Computed values

compound; space group; system; theory; remark; substitution energy E_sub [eV]
tetragonal V₂Ru₃Zn intermetallic; P4/mmm; copper-for-ruthenium substitution (next to 6 Ru and 8 V), 1 in 12; optPBE-vdW; doubtful: it includes the strain energy of another functional's geometry; 0.6
tetragonal U₂Co₂Al intermetallic; P4/mbm; manganese-for-cobalt substitution, 1 in 12; PBEsol; -; 0.1
orthorhombic Ca₂MgAsSb; Cmc2₁; sodium-for-calcium substitution (9-fold site), 1 in 12; r2SCAN+rVV10; -; 2.0
orthorhombic mercury zinc oxide HgZn₂O₃; Fdd2; cadmium-for-zinc substitution (site 1 of 3), 1 in 8; SevenNet-0 (machine-learned potential); -; 0.8